First-principles data

According to HSE, Al3In5Ga2As4Sb6 in Pm (remark: doubtful: it includes the strain energy of another functional's geometry) has an enthalpy of mixing ΔH_mix from the Cm end members In4GaAs2Sb3 and Al4GaAs2Sb3 of 4.031 meV atom⁻¹. According to GGA-PBE, Al7InGa2As4Sb6 in #6 (remark: doubtful: it includes the strain energy of another functional's geometry) has an enthalpy of mixing ΔH_mix from the Cm end members In4GaAs2Sb3 and Al4GaAs2Sb3 of 3.400 meV atom⁻¹. At the GGA-PBEsol level, Al2In2GaAs2Sb3 in Pm shows an enthalpy of mixing ΔH_mix from the Cm end members In4GaAs2Sb3 and Al4GaAs2Sb3 of 4.105 meV atom⁻¹.